ZrO2 [No. 137], (100) surface, film thickness 7.2 Å by BLYP -> ionization energy 5.85 eV
MoSSe [No. 8], 2D sheet, number of layers: 4 by r2SCAN+D3(BJ) (remark: doubtful) -> ionization energy 5.33 eV
Cd2HgSeTe2 [P3m1], (11-20) surface, 6.7 Å film by PBEsol -> ionization energy 5.23 eV
W2MoTe4Se2, 2D sheet by r2SCAN -> ionization energy 5.01 eV
Ga2NP [No. 160], (11-20) surface, film thickness 3.5 Å by PBEsol -> ionization energy 5.73 eV
CsRbH2 [No. 166], (11-20) surface, film thickness 11.0 Å by HSE06@PBE -> ionization energy 3.73 eV
CuPt-ordered In2AsSb [No. 160], (11-20) surface, film thickness 9.1 Å by PBE -> ionization energy 4.72 eV
rock-salt MgS, (110) surface, film thickness 11.0 Å by r2SCAN+D3(BJ) -> ionization energy 5.30 eV
zinc-blende GaSb [No. 216], (110) surface, film thickness 8.6 Å by PBEsol -> ionization energy 4.53 eV; vs experiment: ionisation energy = 4.79 eV (single crystal, (110) face, 1x1 surface)
SnPtS4 [No. 10], 2D sheet, 1 ML by r2SCAN+rVV10 -> ionization energy 6.39 eV
InGaS2 [P-3m1], sheet, 3 layers by r2SCAN+D3(BJ) (remark: doubtful) -> ionization energy 6.03 eV
2H-SiC [No. 186], (11-20) surface, slab thickness 4.6 Å, H-passivated by BLYP+D3 -> ionization energy 5.35 eV
CaAl2Si2 [No. 164], (11-20) surface, film thickness 4.1 Å by PBE+D4 -> ionization energy 4.38 eV
ferroelectric LiTaO3 [R3c], (11-20) surface, 5.1 Å film by PBEsol -> ionization energy 6.35 eV
WMoO4 [No. 8], 2D sheet, number of layers: 5 by PBE+D3(BJ) -> ionization energy 6.20 eV
GeSi3 [C2/m], (100) surface, 19.0 Å film, hydrogen-capped by HSE06@PBE -> ionization energy 4.94 eV
2H-AlP, (11-20) surface, film thickness 9.7 Å by PBEsol -> ionization energy 5.80 eV
Ga2Al3P2As3 [Cm], (010) surface, 7.9 Å film by LDA -> ionization energy 5.42 eV
InScO3 [No. 161], (11-20) surface, film thickness 5.5 Å by PBE -> ionization energy 6.48 eV
beta-Si3N4 [P63/m], (0001) surface, 4.4 Å film by PBEsol -> ionization energy 5.88 eV
MoSe2, vanadium atom occupying a Mo lattice site in a sheet, doped with 25% vanadium by PBEsol+U -> ionization energy 5.41 eV
Ge4SSeTe2 [No. 8], (010) surface, film thickness 6.0 Å by HSE06@PBE -> ionization energy 5.01 eV
Al2AsSb [R3m], (11-20) surface, 10.5 Å film by HSE06 -> ionization energy 5.39 eV
Ga2O3, (100)-oriented film, ~12 Å thick, outermost Ga replaced by In by HSE06@PBE -> ionization energy 7.77 eV
GeSc2Te4 [No. 119], (100) surface, film thickness 5.8 Å by LDA -> ionization energy 5.15 eV
Al4AsSb3 [No. 160], (11-20) surface, film thickness 6.4 Å by PBEsol -> ionization energy 4.94 eV
In4Te3S, sheet by LDA (remark: doubtful) -> ionization energy 5.21 eV
Cd3SeTe2 [P3m1], (11-20) surface, 6.7 Å film by PW91 -> ionization energy 5.32 eV
Cd5S4Se [R3m], (11-20) surface, 4.2 Å film by PBEsol -> ionization energy 5.91 eV
Si2CGe [No. 186], (11-20) surface, film thickness 3.4 Å by optB88-vdW -> ionization energy 4.46 eV
ZnBi [No. 61], (001) surface, film thickness 8.2 Å by r2SCAN -> ionization energy 4.19 eV
Al3Sb2P [No. 36], (110) surface, film thickness 12.5 Å by PBEsol -> ionization energy 5.17 eV